Calculated properties

Calculations on bismuth incorporated on the silicon sublattice (site 1 of 4) in ordered Ge0.75Si0.25 [P3m1] (on 1 of 12 sublattice sites) with r2SCAN+rVV10 yield a theoretical occupied-unoccupied gap of 0.000 eV.
Calculations on aluminum incorporated on the tin sublattice (site 3 of 4) in Sn4HfS3Se7 [P3m1] (on 1 of 12 sublattice sites) with rVV10 yield a theoretical occupied-unoccupied gap of 0.000 eV.